formula & symmetry & method & remark & result \\
\hline
Ba$_{2}$SrAs$_{2}$ & P$\bar{3}$m1 & N12 & doubtful: the gap is so narrow that the bands may be inverted & directionally averaged hole effective mass (harmonic mean) 0.211 m_e \\
Cd$_{3}$Hg$_{3}$Se$_{2}$Te$_{4}$ & Cm & r²SCAN & doubtful: the gap is so narrow that the bands may be inverted & directionally averaged hole effective mass (harmonic mean) 0.074 m_e \\
ordered Sr$_{2}$AsCl$_{0.5}$Br$_{0.5}$ & P2/m & GGA-PBEsol & - & directionally averaged hole effective mass (harmonic mean) 0.564 m_e; G$_{Hill}$ 18.67 GPa; aggregate Young's modulus Y (VRH) 46.55 GPa; Poisson's ratio (Hill) 0.247; longitudinal sound velocity v$_{l}$ (polycrystalline) 3.675 km s⁻¹ \\
Cs$_{2}$NaNbSe$_{4}$ & I$\bar{4}$2m & MS1 & - & directionally averaged hole effective mass (harmonic mean) 1.538 m_e \\
ordered GaTe$_{0.5}$S$_{2.5}$ & P1 & GGA-PBEsol & doubtful: two programs disagree under PBEsol & directionally averaged hole effective mass (harmonic mean) 1.399 m_e \\
Mg$_{2}$SbAsO$_{6}$ & Cmcm & GGA-PBEsol & - & directionally averaged hole effective mass (harmonic mean) 2.506 m_e; maximum zone-centre phonon frequency ω$_{max}$ of the modelled cell 932.0 1/cm \\
Zn$_{2}$PCl$_{2}$ & C2/m & r²SCAN & - & directionally averaged hole effective mass (harmonic mean) 0.686 m_e \\
Mg$_{3}$Hg$_{2}$ZnS$_{6}$ & P3m1 & optB88-vdW & - & directionally averaged hole effective mass (harmonic mean) 0.332 m_e \\
Al$_{4}$TiO$_{8}$ & C2/m & r2SCAN+rVV10 & - & directionally averaged hole effective mass (harmonic mean) 3.743 m_e \\
AgPN$_{2}$ & I$\bar{4}$2d & r2SCAN+rVV10 & - & directionally averaged hole effective mass (harmonic mean) 1.280 m_e \\
In2AlGaS4 & C2 & TASK & doubtful & directionally averaged hole effective mass (harmonic mean) 0.270 m_e \\
ordered BeSe$_{0.4}$Te$_{0.6}$ & I$\bar{4}$m2 & MS2 & - & directionally averaged hole effective mass (harmonic mean) 0.359 m_e \\
Cs$_{2}$Pb$_{2}$STe$_{2}$ & C2/m & GGA-PBEsol & - & directionally averaged hole effective mass (harmonic mean) 1.117 m_e; G$_{Hill}$ 3.73 GPa; aggregate Young's modulus Y (VRH) 10.23 GPa; Poisson's ratio (Hill) 0.373; longitudinal sound velocity v$_{l}$ (polycrystalline) 1.845 km s⁻¹; S-wave velocity of the polycrystalline material 0.831 km s⁻¹ \\
CaInCrF6 & P312 & r²SCAN & - & directionally averaged hole effective mass (harmonic mean) 2.037 m_e; G$_{Hill}$ 9.03 GPa; aggregate Young's modulus Y (VRH) 24.81 GPa; stiffness matrix element C11 65.61 GPa; stiffness matrix element C12 48.50 GPa; stiffness matrix element C13 22.83 GPa \\
Al$_{3}$AsSb$_{2}$ & Imm2 & LMBJ & - & directionally averaged hole effective mass (harmonic mean) 0.256 m_e \\
NaGeP & P3m1 & GGA-PBEsol & - & directionally averaged hole effective mass (harmonic mean) 0.459 m_e; G$_{Hill}$ 26.39 GPa; aggregate Young's modulus Y (VRH) 65.39 GPa; stiffness matrix element C11 109.6 GPa; stiffness matrix element C12 23.59 GPa \\
TiAs$_{2}$O$_{6}$F$_{2}$ & P$\bar{3}$m1 & r2SCAN+D3(BJ) & doubtful & directionally averaged hole effective mass (harmonic mean) 2.065 m_e \\
La$_{3}$YO$_{4}$Br$_{2}$I$_{2}$ & I4mm & rVV10 & - & directionally averaged hole effective mass (harmonic mean) 1.004 m_e; G$_{Hill}$ 24.57 GPa; aggregate Young's modulus Y (VRH) 60.70 GPa; maximum zone-centre phonon frequency ω$_{max}$ of the modelled cell 532.3 1/cm; energy relative to the composition-weighted average of Y$_{2}$O$_{2}$BrI and La$_{2}$O$_{2}$BrI in their P4mm forms 4.575 meV per atom; Poisson's ratio (Hill) 0.235 \\
Bi$_{2}$Ge$_{2}$O$_{7}$ & C2/m & GGA-PBEsol & - & directionally averaged hole effective mass (harmonic mean) 1.133 m_e \\
ordered CsNa$_{0.25}$Li$_{0.75}$Se & I$\bar{4}$2m & mBJ & - & directionally averaged hole effective mass (harmonic mean) 1.377 m_e \\
Cs4SeTe & P4/mmm & r²SCAN & doubtful & directionally averaged hole effective mass (harmonic mean) 2.216 m_e \\
ordered Mg$_{0.75}$Zn$_{0.25}$Se & R$\bar{3}$m & BEEF-vdW & - & directionally averaged hole effective mass (harmonic mean) 0.636 m_e \\
LaSeCl & F-43m & r²SCAN & doubtful & directionally averaged hole effective mass (harmonic mean) 0.892 m_e \\
K2AuLiS2 & C2/m & r²SCAN & - & directionally averaged hole effective mass (harmonic mean) 1.500 m_e \\
In$_{2}$SMoO$_{8}$ & Cmmm & r2SCAN+D3(BJ) & doubtful & directionally averaged hole effective mass (harmonic mean) 1.117 m_e \\
MgIn$_{2}$PbCl$_{6}$ & R3 & WC & - & directionally averaged hole effective mass (harmonic mean) 4.273 m_e \\
Na$_{2}$LaYSe$_{4}$ & P2/m & GGA-PBEsol & - & directionally averaged hole effective mass (harmonic mean) 0.512 m_e; G$_{Hill}$ 23.50 GPa; aggregate Young's modulus Y (VRH) 58.58 GPa; Poisson's ratio (Hill) 0.246; longitudinal sound velocity v$_{l}$ (polycrystalline) 3.875 km s⁻¹ \\
AgTlSiSe$_{4}$ & I$\bar{4}$ & r²SCAN & doubtful & directionally averaged hole effective mass (harmonic mean) 0.406 m_e \\
ordered Ba$_{0.5}$Sr$_{0.5}$SbO$_{2}$Cl & Amm2 & r2SCAN+D3(BJ)-ATM & - & directionally averaged hole effective mass (harmonic mean) 2.728 m_e; maximum zone-centre phonon frequency ω$_{max}$ of the modelled cell 606.1 1/cm; energy relative to the composition-weighted average of SrSbO$_{2}$Cl and BaSbO$_{2}$Cl in their Cmcm forms 4.928 meV per atom \\
YCuS$_{2}$ & P$\bar{4}$2$_{1}$m & optB88-vdW & - & directionally averaged hole effective mass (harmonic mean) 0.984 m_e \\
Te$_{4}$Sb$_{3}$AsI$_{4}$ & Cm & rVV10 & - & directionally averaged hole effective mass (harmonic mean) 0.486 m_e; G$_{Hill}$ 10.26 GPa; aggregate Young's modulus Y (VRH) 26.63 GPa; maximum zone-centre phonon frequency ω$_{max}$ of the modelled cell 175.4 1/cm; energy relative to the composition-weighted average of TeAsI and TeSbI in their P21/m forms 2.482 meV per atom; Poisson's ratio (Hill) 0.298 \\
Ca$_{4}$AsSe$_{2}$Cl & I4/mmm & r2SCAN+rVV10 & doubtful & directionally averaged hole effective mass (harmonic mean) 0.650 m_e \\